First-principles data

Crystal, System, Method, Remark, ⁷⁵As isotropic hyperfine coupling constant a_iso [MHz], Axial component T of the As-75 hyperfine tensor (A∥ = a_iso + 2T) [MHz]
GaAs, "P-for-Ga substitution (P(Ga)), charge +1, spin 1/2, about C3v symmetry, nucleus: As with 4 Ga at 2.45 to 2.47 Å, 4.0 Å from the atom with the most spin, mean of 3 alike", DD-PBE0 on HSE06 geometries, "rough, as it's sensitive to the k-mesh; the isotropic part lacks core polarization", 10.9, 2.54